First-principles data

β-Si3N4(0001) slab capped with 6.0 NH2/nm² and 6.0 NH/nm², etch step (*N)2(*NH)Si(SH) + HF(g) + H2O(g) → (*N)2(*NH)SiF + H2O(g) + H2S(g) (HF replacing SH, with H2O as the proton's relay), 1.50 nm² cell by HSE06-D3(BJ)//r²SCAN+rVV10 with a ωB97M-V cluster correction (remark: not checked against measurements) => ΔE_rxn with reactants and products at infinite separation -0.84 eV, ΔE (separated reactants → adsorbed products) -1.49 eV, energy change on desorption of both gaseous product molecules 0.65 eV
elementary step AlH2F* → AlH2* + F* at the Al/Ni-terminated (110) surface of NiAl by rev-vdW-DF2 (remark: this method puts whole depositions too far uphill) => reaction energy at infinite separation of the adsorbed species 0.81 eV
reaction SiH2SiH2* → 2 SiH2* on Si-terminated hexagonal MoSi2(10-11) by optB88-vdW//rev-vdW-DF2 (remark: not checked against measurements) => reaction energy at infinite separation of the adsorbed species -0.19 eV
F atom transfer from adsorbed Al(CH3)F2 to the Al-terminated RuAl(100) surface, leaving Al(CH3)F* by rev-vdW-DF2 (remark: this method puts whole depositions too far uphill) => reaction energy at infinite separation of the adsorbed species 0.83 eV
reaction Al(CH3)2(Cp)* → Al(CH3)(Cp)* + CH3* on Al/Sc-terminated Al3Sc(111) by optB88-vdW//rev-vdW-DF2 (remark: this method puts whole depositions too far uphill) => reaction energy at infinite separation of the adsorbed species -0.02 eV
reaction Al(N(CH3)2)(Cp)* → Al(Cp)* + N(CH3)2* on Al-terminated γ-TiAl(110) by rev-vdW-DF2 (remark: this method puts whole depositions too far uphill) => reaction energy at infinite separation of the adsorbed species 0.28 eV
dissociation step N2(a) → 2 N(a) over Mo(110) with an adlayer of 7.1 NH per nm², 1.12 nm² cell by optB88-vdW//rev-vdW-DF2 (remark: not checked against measurements; the layer has a lower arrangement that the search missed; the search may have missed a lower arrangement of the layer) => reaction energy at infinite separation of the adsorbed species -2.18 eV
N(CH3)2 ligand loss from Al(N(CH3)2)(Me-amd)* to give Al(Me-amd)* and N(CH3)2* on the Al/Co termination of CoAl(110), Me-amd: N,N'-dimethylacetamidinate by rev-vdW-DF2 (remark: this method puts whole depositions too far uphill) => reaction energy at infinite separation of the adsorbed species 0.25 eV
Cu2O(100) model of the Cu native oxide, with 5.6 bridging OH sites per nm², reaction [C2H5O]* + HfCl4 → Cl* + [C2H5O]HfCl3 at a full inhibitor layer of ethanol (bound by EtOH + OH* → C2H5O* + H2O; 5.6 per nm²), less one molecule per cell,, 1.43 nm² cell by HSE06-D3(BJ)//r²SCAN+rVV10 (remark: not checked against measurements; in the adsorbed product the ligand only bridges to the surface; other bonds change too) => E(adsorbed products) − E(separated reactants) -0.47 eV
amorphous TiO2 with 4.1 OH/nm², reaction O-H* + HfCpCl3 → O-HfCl3* + CpH (HfCpCl3 = trichloro(cyclopentadienyl)hafnium), 1.46 nm² cell by rev-vdW-DF2//r²SCAN+rVV10 (remark: not checked against measurements; one patch of a glass that a learned potential made) => E(adsorbed products) − E(separated reactants) -0.90 eV, reaction energy between isolated reactants and isolated products -0.42 eV, reaction energy for desorption of the gaseous product 0.48 eV
amorphous MoO3 slab with a surface OH density of 4.1 per nm², modeling the native oxide on molybdenum, reaction O-H* + HfCp(OMe)3 → O-Hf(C5H5)(OMe)2* + MeOH (HfCp(OMe)3 = (cyclopentadienyl)trimethoxohafnium), 1.46 nm² cell by r²SCAN+rVV10 (remark: not checked against measurements; one patch of a glass that a learned potential made) => reaction energy between isolated reactants and isolated products -1.09 eV, reaction energy from the separated reactants to the separated products, with the surface annealed -1.32 eV
reaction HCO(a) → CH(a) + O(a) on IrSi(011), Si termination, b < a < c axis convention by r²SCAN+rVV10//rev-vdW-DF2 (remark: not checked against measurements) => reaction energy at infinite separation of the adsorbed species 1.06 eV
otherwise hydrogen-covered GaN(0001) surface, reaction Al(CH3)3(g) + NH2* → NH(Al(CH3)2)* + CH4(g) (exchange with a surface group; the two bonds swap partners) at a surface Ga atom, H on three top atoms in four, a neighbouring Ga bears H, 1.05 nm² cell by rev-vdW-DF2//r²SCAN+rVV10 (remark: not checked against measurements; other bonds change too; the surface rearranged as it relaxed) => energy of the separated products relative to the separated reactants -1.62 eV, ΔE_rxn from the separated reactants to the adsorbed products, prior to desorption -1.72 eV, energy cost of desorbing the gaseous product from the surface 0.11 eV
dissociation of adsorbed RhF2 into adsorbed RhF and F on Rh(111) by r²SCAN+rVV10//rev-vdW-DF2 (remark: this method puts whole depositions too far uphill; the slab's lower magnetic state isn't used) => reaction energy at infinite separation of the adsorbed species 0.34 eV
the reaction Ta(NH2)Cl2* → TaCl2* + NH2* on N-terminated ε-TaN(10-11) by optB88-vdW//rev-vdW-DF2 (remark: this method puts whole depositions too far uphill) => reaction energy at infinite separation of the adsorbed species -0.33 eV
CH3N(ads) → CH3(ads) + N(ads) on HfSi(210) (Si termination, b < c < a setting) by r²SCAN+rVV10//rev-vdW-DF2 (remark: not checked against measurements) => reaction energy at infinite separation of the adsorbed species 0.21 eV
elementary step *SiCl3N(C(CH3)(NCH(CH3)2))(CH(CH3)2) → *SiCl3 + *iPr-amd on the Si termination of NiSi2(111), iPr-amd: N,N'-diisopropylacetamidinate by RPBE//rev-vdW-DF2 (remark: not checked against measurements; a lower, chelated state may have been missed) => reaction energy at infinite separation of the adsorbed species -0.83 eV
amorphous HfO2 with 6.7 OH/nm², reaction O-H* + HfCp(NMe2)3 → O-Hf(C5H5)(NMe2)2* + HNMe2 (HfCp(NMe2)3 = (cyclopentadienyl)tris(dimethylamido)hafnium) at a full inhibitor layer of trichloro(propyl)silane (bound by Si(nPr)Cl3 + H* → SiC3H7Cl2* + HCl; 2.5 per nm²), less one molecule per cell,, 1.19 nm² cell by r²SCAN+rVV10 (remark: not checked against measurements; a surface atom is drawn up, over an unknown barrier; one patch of a glass that a learned potential made) => E(adsorbed products) − E(separated reactants) -0.55 eV, reaction energy between isolated reactants and isolated products 0.04 eV
the reaction RuH(PF2)* → RuH* + PF2* on Ru(0001) by optB88-vdW//rev-vdW-DF2 (remark: this method puts whole depositions too far uphill) => reaction energy at infinite separation of the adsorbed species 0.14 eV
otherwise H-covered Si(001)-2×1, strained by +1.5% in its plane, reaction Cl* + H* → HCl(g) (recombinative desorption; both atoms leave one Si atom) with both atoms from the first of two neighbouring top atoms that aren't dimerised (SiH-Cl and SiH-H), 2.44 nm² cell by rev-vdW-DF2//r²SCAN+rVV10 (remark: not checked against measurements) => E_rxn to fully separated products 2.29 eV, pre-desorption reaction energy (to adsorbed products) 2.01 eV, energy cost of desorbing the gaseous product from the surface 0.28 eV
HfSiO4 (amorphous), reaction Si-O + H2 → Si-H + H-O of one molecule with one Si-O bond, at one 1.62 Å bond picked as typical, with the attacked Si bonded to 4 O, and the leaving O to 2 Si at an angle of 133° to the bond by rev-vdW-DF2 on r²SCAN+rVV10 geometries (remark: the same calculation in r2SCAN+rVV10 missed its lab check on reaction energies; a learned potential made the glass; other bonds change too; the search is unsure in glasses with a metal) => ΔE_rxn (vs. free molecule + empty glass, negative = favourable) 1.22 eV
H-covered Ge(001)-2×1, with its top layer of Si, reaction H* + H* → H2(g) (recombinative desorption; both atoms leave one Si atom) with both atoms from the first of two neighbouring top atoms that aren't dimerised (SiH-H and SiH-H), 2.56 nm² cell by r²SCAN+rVV10 (remark: not checked against measurements) => E_rxn to fully separated products 1.77 eV, pre-desorption reaction energy (to adsorbed products) 1.72 eV, energy cost of desorbing the gaseous product from the surface 0.05 eV
surface step WCl5* + B* → WCl4* + BCl* on the (110) face of tungsten by optB88-vdW//rev-vdW-DF2 (remark: this method puts whole depositions too far uphill) => reaction energy at infinite separation of the adsorbed species -0.33 eV
reaction Al(CH3)2(Cp)* → Al(CH3)(Cp)* + CH3* on Al/Rh-terminated RhAl(110) by r²SCAN+rVV10//rev-vdW-DF2 (remark: this method puts whole depositions too far uphill) => reaction energy at infinite separation of the adsorbed species -0.25 eV